Simulation summary

We ran DFT (LDA) on PbSnGe2Se4 [P4/mmm] (remark: doubtful: the cell and its end members may not have kept one structure) and found that its energy relative to the composition-weighted average of SnPb3Se4 and SnGe3Se4 in their Pm-3m forms is 39.95 meV atom⁻¹.